Calculated properties

SnGe3S2Se2 [R3m, #160], under biaxial strain of -1% in the (0001) plane by HSE06 (remark: doubtful: it relaxed to a cell whose proportions differ from the given one's by over 8%) => energy relative to the unstrained cell 0.961 meV/atom, mean in-plane stress, positive in tension -0.621 GPa
Mg5ZnO6 [R32, #155], biaxially strained by +1% in the (0001) plane, cell otherwise fixed by WC => energy relative to the unstrained cell 2.077 meV/atom, mean in-plane stress, positive in tension 2.826 GPa
Sr2CaPbTe4 [P2/m, #10], uniaxial [001] strain of +1.5%, laterally clamped by BEEF-vdW => energy relative to the unstrained cell 1.432 meV/atom, uniaxial stress, positive in tension 0.847 GPa
BiSbV2O8 [P2, #3], under biaxial strain of +3% in the (100) plane by LDA => energy relative to the unstrained cell 7.772 meV/atom, mean in-plane stress, positive in tension 2.754 GPa